First-principles data

Compound	Symmetry	Theory	Density of states at the Fermi energy [per eV per atom]
NbHfCe$_{2}$N$_{5}$	Cmc2$_{1}$	r2SCAN	0.18
MnGeO	P1	r2SCAN	0.27
Ti$_{5}$CsSe$_{8}$	C2/m	r2SCAN	0.40
Sc11Ir4	Fm-3m	r2SCAN	0.85
NbS$_{2}$	P$\bar{6}$m2	r2SCAN+rVV10	0.49
BiSnBa$_{2}$P	P2$_{1}$/m	r2SCAN+rVV10	0.048
ZrMg$_{6}$Ca	P4/mmm	r2SCAN	0.47
FeTi$_{10}$Sb$_{5}$	I422	r2SCAN	0.74
Co$_{6}$Ti$_{7}$	R$\bar{3}$m	r2SCAN	0.79
Nb$_{3}$Zr$_{4}$	P2$_{1}$/m	r2SCAN	1.34
BaZn5	Cmcm	r2SCAN	0.37
KNi2S2	I4/mmm	r2SCAN	0.58
Zr$_{5}$Sc$_{4}$	I4/mmm	r2SCAN	1.37
Y2ScNi9	R-3m	r2SCAN	0.71
Tc$_{2}$NiRbO$_{8}$	C2/m	r2SCAN+U	0.27
Cu$_{4}$Ni$_{15}$Ta	P4/mmm	r2SCAN	0.73